Computed values

SrPt3Tl2 (P6/mmm)
functional: PET-MAD-S 1.6 (machine-learned potential)
c44: 33.94 GPa
Poisson's ratio (Voigt–Reuss–Hill average): 0.340
longitudinal wave speed cL in a polycrystal: 3.336 km/s
transverse acoustic velocity vT in polycrystalline form: 1.641 km/s
Debye temperature from elastic wave velocities: 196.4 K

Zn4HgTe5 (R3m)
functional: Stillinger-Weber (force field)
c44: 16.23 GPa
Poisson's ratio (Voigt–Reuss–Hill average): 0.333
longitudinal wave speed cL in a polycrystal: 3.464 km/s
transverse acoustic velocity vT in polycrystalline form: 1.735 km/s
Debye temperature from elastic wave velocities: 187.8 K